DFT results

Hg3In (Pmmn), (100) surface, 11.4 Å film by PET-OMAD-S (machine-learned potential) => surface energy 0.3 J m⁻²
CsCl-type RuAl, neutral ruthenium monovacancy, supercell size: 32 atoms, chemical potential limit: Ru-rich by MACE-MPA-0 (machine-learned potential) => E_form 1.4 eV